First-principles data

oxygen on a monolayer of Mg on Pt(111) at +8.2% strain | PET-MAD (a learned potential) | oxygen adsorption energy (θ = 1/4 ML): -5.30 eV | O adsorption energy (θ = 1/4 → 1/2 ML): -4.96 eV | differential O adsorption energy from 1/2 to 1 ML: -3.73 eV | wavenumber of the perpendicular mode of adsorbed O at 1/4 ML: 399 cm-1
Σ3(111) Mo GB with O inserted in cavity 1 | PET-MAD (a learned potential) | ΔE_seg per defect: -2.36 eV | γGB: -0.399 J/m2 | excess volume per unit grain boundary area: 0.385 Å
Mo Σ5(310) GB with interstitial C (site 2) and S substituting for Mo at the small-volume site | PET-MAD (a learned potential) | ΔE_seg per defect: -0.8 eV | excess volume per unit grain boundary area: 1.25 Å
Σ3(112) Mo GB with N inserted in cavity 1 | LDA (VASP, on a learned potential's structure, mesh ang: 48) | ΔE_seg per defect: -1.67 eV | γGB: -1.66 J/m2
O_ads on Ag/Pd(111) capped with one monolayer of Pt | PET-MAD (a learned potential) | oxygen adsorption energy (θ = 1/4 ML): -1.81 eV | O adsorption energy (θ = 1/4 → 1/2 ML): -0.976 eV | differential O adsorption energy from 1/2 to 1 ML: 0.365 eV | wavenumber of the perpendicular mode of adsorbed O at 1/4 ML: 462 cm-1
Σ3(112) grain boundary in Mo with O in hole 1 and S in hole 2 and O in hole 3, in a 4-fold cell | PET-MAD (a learned potential) | ΔE_seg per defect: -0.897 eV | γGB: -0.29 J/m2 | excess volume per unit grain boundary area: 0.590 Å
Σ11(113) grain boundary in Ir with H in hole 1 and H in hole 2 and Si for its roomy atom and Si for its tight atom, in a 2-fold cell | PET-MAD (a learned potential) | ΔE_seg per defect: -0.289 eV | γGB: -0.302 J/m2 | excess volume per unit grain boundary area: 1.53 Å
Rh Σ5(210) GB with S and C interstitials at sites 1 and 2, respectively | PET-MAD (a learned potential, grain ang: 15, relaxed ang: 10) | ΔE_seg per defect: -0.95 eV | γGB: -0.501 J/m2 | excess volume per unit grain boundary area: 1.88 Å
B for Si in plane 1 (site 2, with 1 Ti and 4 Si as neighbours) at a contact of amorphous Ti0.33Si0.67 on Si, sample 3 | a tunnelling model on HSE06 + spin-orbit coupling | common logarithm of the specific contact resistance ρc in Ω·cm²: -8.69
Σ19(331) grain boundary in Cu with Si for its tight atom, in a 2-fold cell | PET-MAD (a learned potential) | ΔE_seg per defect: -0.00271 eV | γGB: 0.911 J/m2 | excess volume per unit grain boundary area: 0.701 Å
a Σ5(310) grain boundary in Co with Si in hole 1 | r²SCAN (our DFT code) | ΔE_seg per defect: -0.535 eV | γGB: 0.999 J/m2
B replacing Ge in layer 1 at an amorphous Ti0.33(Si,Ge)0.67 contact to Si0.5Ge0.5 (sample 2, site 3, nearest neighbours: 1 Ti, 2 Ge, 1 Si) | a tunnelling model on r²SCAN (our DFT code, unrelaxed) | common logarithm of the specific contact resistance ρc in Ω·cm²: -9.29
aluminum dopant replacing silicon at site 3 of atomic plane 5 (coordinated by 4 Si) at the interface between silicon and amorphous Ti0.50Si0.50, wide sample 3 | a tunnelling model on HSE06 (VASP, unrelaxed) | common logarithm of the specific contact resistance ρc in Ω·cm²: -8.79
As dopant occupying Si site 4 in plane 2 of an amorphous Ti0.50Si0.50 contact to Si (1 Ti and 4 Si nearest neighbors, sample 15) | r²SCAN (VASP, relaxed) | dopant segregation energy referenced to the bulk: -0.453 eV | n-SBH change: -0.239 eV | excess volume introduced by the dopant: 3.68 Å³
Sn dopant occupying Si site 4 in plane 2 of an amorphous Ni0.50Si0.50 contact to Si (1 Ni and 4 Si nearest neighbors, sample 2) | a tunnelling model on r²SCAN (VASP, relaxed) | common logarithm of the specific contact resistance ρc in Ω·cm²: -9.16
F diffusion jump along Si³⁺-O-Si³⁺ bridge 13 in SiO2/Si(110) interface model D (∠Si-O-Si = 137°) | DFT-HSE06 | form. energy w.r.t. the atom in c-Si: -2.17 eV | reaction energy of the hop: 0.278 eV | migration barrier: 2.98 eV
a (10-12) grain boundary in Ru, second form, with S in hole 1 and O in hole 3 and S for its tight atom | PET-MAD (a learned potential) | ΔE_seg per defect: -1.40 eV | γGB: -0.142 J/m2 | excess volume per unit grain boundary area: 0.625 Å
a-Ti0.50Si0.50/Si (contact sample 5, dopant: P_Si, plane 5, site 2, NN: 4 Si) | r²SCAN (VASP, relaxed) | dopant segregation energy referenced to the bulk: -0.0929 eV | n-SBH change: -0.626 eV | excess volume introduced by the dopant: -0.769 Å³
oxygen on a monolayer of Rh on Ru(0001) at +3% strain | HSE06 (VASP) | oxygen adsorption energy (θ = 1/4 ML): -2.09 eV | O adsorption energy (θ = 1/4 → 1/2 ML): -1.59 eV | differential O adsorption energy from 1/2 to 1 ML: -0.893 eV | ΔWF at 1/4 ML coverage: 0.48 eV
O on Fe(110) under -3% strain | r²SCAN (VASP) | oxygen adsorption energy (θ = 1/4 ML): -3.61 eV | O adsorption energy (θ = 1/4 → 1/2 ML): -2.09 eV | differential O adsorption energy from 1/2 to 1 ML: -1.22 eV | ΔWF at 1/4 ML coverage: 0.14 eV | wavenumber of the perpendicular mode of adsorbed O at 1/4 ML: 485 cm-1
atomic oxygen on the Mo monolayer supported on Ru/W(110) at a strain of -4.5% | PET-MAD (a learned potential) | oxygen adsorption energy (θ = 1/4 ML): -5.62 eV | O adsorption energy (θ = 1/4 → 1/2 ML): -4.65 eV | differential O adsorption energy from 1/2 to 1 ML: -4.08 eV | wavenumber of the perpendicular mode of adsorbed O at 1/4 ML: 509 cm-1
oxygen on the (0001) face of ruthenium after a 1-langmuir dose of O2 at 300 K | kinetic Monte Carlo on the mean of r²SCAN and BEEF-vdW | oxygen coverage θO: 0.15 ML
O on Y(0001) | PET-MAD (a learned potential) | oxygen adsorption energy (θ = 1/4 ML): -7.25 eV | O adsorption energy (θ = 1/4 → 1/2 ML): -7.14 eV | differential O adsorption energy from 1/2 to 1 ML: -7.31 eV | wavenumber of the perpendicular mode of adsorbed O at 1/4 ML: 357 cm-1
oxygen on a monolayer of Re on Mo(110) | PET-MAD (a learned potential) | oxygen adsorption energy (θ = 1/4 ML): -4.15 eV | O adsorption energy (θ = 1/4 → 1/2 ML): -4.11 eV | differential O adsorption energy from 1/2 to 1 ML: -3.53 eV | wavenumber of the perpendicular mode of adsorbed O at 1/4 ML: 480 cm-1